Simulation summary

compound & symmetry & functional & result \\
\hline
Cd2 I2 Te1 & No. 119 & HSE & theoretical least direct gap 2.44 eV; theoretical band gap with spin-orbit coupling 2.13 eV \\
Be1 Hg1 Te3 Zn1 & No. 31 & r2SCAN+rVV10 & bulk modulus 51 GPa \\